Simulation summary

NH$_{3}$* → NH$_{2}$* + H* on Mo(110) already carrying 2.7 × 10¹⁴ CH$_{2}$CHCH$_{2}$/cm², surface cell area 1.12 nm² | harmonic transition-state theory on r2SCAN+rVV10//rev-vdW-DF2 (remark: the same calculation in rev-vdW-DF2 missed its lab check on clean surfaces' barriers; the barrier may be too high, as the path starts above the reactants' lowest state; any barrier to entering the layer is left out) | log10 γ (reaction probability per gas-phase collision with the surface, no blocking by the layer, 300 °C) -1.8
scission of surface-bound Al(CH$_{3}$)$_{3}$ into surface-bound Al(CH$_{3}$)$_{2}$ and CH$_{3}$ on Ru(0001) predosed with Al to 13.8 atoms/nm², surface cell area 1.02 nm² | harmonic transition-state theory on RPBE//rev-vdW-DF2 (remark: the surface itself rearranges; may be too fast, as any rise to the separated fragments isn't counted) | log10 of the reactive sticking probability at 300 °C -7.1
reaction Rh(acac)3* → Rh(CH3C(O)CHC(CH2)O)(acac)2* + H* on Rh(111) precovered with 5.1 O per nm², 1.57 nm² cell, acac: acetylacetonate | harmonic transition-state theory on r2SCAN+rVV10//rev-vdW-DF2 (remark: the same calculation in rev-vdW-DF2 missed its lab check on clean surfaces' barriers; any barrier to entering the layer is left out; the slab's lower magnetic state isn't used; may be too fast, as any rise to the separated fragments isn't counted) | log10 γ (reaction probability per gas-phase collision with the surface, no blocking by the layer, 300 °C) 0.0